Computed values

With LDA, we obtain for the (11-20) surface of La2GaAlO6 in R-3 (10.8 Å film) a mean NN distance of 1.969 Å, an extent of the slab's atomic coordinates along the surface normal of 10.08 Å and a smallest interatomic separation of 1.803 Å.